[DFT (r2SCAN)] mottramite (PbCuVO4(OH)): electron mass parallel to the b-axis = 5.3 m_e, conduction-band effective mass along c = 16 m_e, effective mass of electrons along the crystallographic a axis = 46 m_e